Calculated properties

| Crystal | Space group | System | experiment | Theory | Remark | Result |
|---|---|---|---|---|---|---|
| CoTe2 | P-3m1 | sheet, 2 layers | - | PBE | - | work function Φ 4.8 eV |
| MgS | P6_3mc, hexagonal | V_{S}⁰ defect (site 2 of 4), 48-atom supercell, Mg-rich conditions | - | PBE | doubtful: it includes the strain energy of another functional's geometry | defect formation energy 1.2 eV |
| TiSnSiO6 | P1 | - | - | TPSS | doubtful: it includes the strain energy of another functional's geometry | alloy formation enthalpy from the C2 parent compounds TiSi2O6 and TiSn2O6 74.40 meV atom⁻¹ |
| Al2PCl | Pmn2_1, orthorhombic | sheet, 2 layers thick | - | HSE06@PBE | - | E_vac − E_VBM 6.4 eV |
| NaCl-type RbH | - | (110) surface, 8.4 Å thick | - | PBEsol | - | CBM depth below vacuum 0.9 eV |
| C15 CaAl2 | Fd-3m | neutral Al vacancy, 24-atom cell | - | r2SCAN | - | near-Fermi-level density of states (DOS, window half-width ≈ 0.4 eV) 0.455 states/eV per atom |
| CaF2 | Pnma, orthorhombic | V_{F}⁰ defect (3-fold site), 24-atom simulation cell | undoped CaF2 (fluorite, Fm-3m): band gap 12.2 eV (low temperature) | HSE06@PBE | - | theoretical widest band gap in the vicinity of the Fermi level 6.930 eV; theoretical HOMO-LUMO energy gap ΔE_HL 1.585 eV; net spin magnetization integrated over the cell 1 μ_B; largest single-site spin moment (m_max) 0.033 μ_B |
| SiGeO4 | P21 | (100) surface, 4.4 Å film | - | PBEsol | - | CBM depth below vacuum 4.4 eV |
| H4CdZnO4 | P2/m, monoclinic | - | - | LDA | - | theoretical E_g 1.9 eV |
| TiIrO4 | Cmmm | (010) surface, 6.5 Å film | - | PBE | - | specific surface energy 0.8 J/m^2 |
| Zr3SnS8 | P-3m1, trigonal | - | - | PBE+D3(BJ) | - | volume per atom 22 Å3/atom |
| H2MnO2 | - | sheet | - | LDA+U | - | largest single-site spin moment (m_max) 4.504 μ_B |
| WMo3S6Se2 | Cm, monoclinic | V_{S}⁰ defect (site 2 of 6), 24-atom cell, μ_i = μ_i(pure element) | - | PBE+D3(BJ) | - | defect formation energy 3.5 eV |
| RuZnB4 | Pmm2, orthorhombic | (110) surface, 4.9 Å thick | - | PBE | - | average nearest-neighbor distance 1.834 Å; vertical distance between the film's topmost and bottommost nuclei 3.122 Å; minimum distance between any two atoms 1.641 Å |
| MoP | - | (10-10) film, around 14 Å in thickness | - | r2SCAN | - | near-Fermi-level density of states (DOS, window half-width ≈ 0.2 eV) 0.472 states/eV per atom |
| SrCaCd2Br8 | - | sheet | - | PBE | - | unit cell dimension a 4.247 Å; lattice parameter b 7.317 Å; average nearest-neighbor distance 2.860 Å; thickness between the outermost atoms 3.207 Å; mean separation ⟨d⟩ between calcium and its 6 closest neighbors 2.923 Å; mean separation ⟨d⟩ between strontium and its 6 closest neighbors 3.053 Å |